thermal ALD of Co on Co(0001) using Co(CO)3(NO) and (CH3)3CNH2, doses: 10 Pa for 2 s then 100 Pa for 10 s, with 5 s purges by a mean-field microkinetic model on r2SCAN+rVV10//rev-vdW-DF2 (worse than guessing on published processes) (remark: this model missed its lab check; the model has no sink for the precursor's carbon, so any that stays limits growth; self-limited growth, with solid Co3O4 favoured) => net Co atom uptake per ALD cycle at 200 °C 17 atoms/nm²
thermal ALD of CoSi2 on Si-terminated CoSi2(111) from CoCp(CO)2, then SiCl4, then H2, doses: 10 Pa for 2 s then 100 Pa for 10 s then 100 Pa for 10 s, with 5 s purges by a mean-field microkinetic model on optB88-vdW//rev-vdW-DF2 (worse than guessing on published processes) (remark: this model missed its lab check; growth from the precursor alone may be false; the model has no sink for the precursor's carbon, so any that stays limits growth; self-limited growth, off the film's composition, with solid C favoured) => net Co atom uptake per ALD cycle at 400 °C 0.96 atoms/nm²